Simulation summary

monoclinic Pb6S2TeSe3 [C2]
functional: r2SCAN
remark: doubtful
hole effective mass (harmonic mean over directions): 0.141 m₀